## Ag1 Te2 Y1 (space group P-3m1)
r²SCAN results
formation energy: -1.09 eV per atom